migration of F atoms through the bulk rhodium lattice by RPBE (remark: the same calculation in r2SCAN missed its lab check) -> excess energy of F on a substitutional site over the most favorable F configuration there 0.00 eV, excess energy of the F_Rh–V_Rh defect complex over the most favorable F state there 0.68 eV, relative energy of interstitial F, referenced to the most stable F state there 1.52 eV
F diffusion along the Σ11 (113)[1-10] symmetric tilt grain boundary in bcc Mo by RPBE (remark: the same calculation in r2SCAN missed its lab check) -> excess energy of F on a substitutional site over the most favorable F configuration there 0.60 eV, relative energy of interstitial F, referenced to the most stable F state there 0.00 eV